Computed values

OH-terminated α-cristobalite SiO2(101) with 4.9 single Si-OH groups per nm², band of the scissor of CH2 bonded to C and N (mixed with the antisymmetric deformation of CH3 bonded to C; 5 modes per cell) at the reacting site after the step O-H* + Hf(NEt2)4 → O-Hf(NEt2)3* + HNEt2, 1.6 nm² surface cell by r²SCAN+rVV10 (remark: such values missed their lab check in r2SCAN+rVV10; the product may have lower forms) => ω_harm (intensity-weighted mean) 1490 cm⁻¹, harmonic wavenumber with deuterium substituted for hydrogen 1095 cm⁻¹